Simulation summary

Task: estimate the hybrid DFT (HSE06) result for F3V (Pnma).
Answer: calculated band gap 2.71 eV

Task: estimate the MVS result for neutral V_{Pd} in Ba2Ga6PdPt (R-3m) (40 atoms/cell).
Answer: electronic density of states near the Fermi level (within about 0.4 eV) 0.277 states/eV per atom